Computed values

PBEsol+DMFT gives CuZnGa2In2O8 [Pm] (+1% uniaxial strain along [010]) a largest lasting magnetic moment of any d shell in the paramagnetic regime of 0.927 μB and a largest instantaneous d-shell magnetic moment of 0.967 μB.